Computed values

Compound, Symmetry, Theory, Remark, Magnetization M [μB per atom]
ZnHgAgHo, F-43m, DFT (r2SCAN), 4f moments left out, 0.00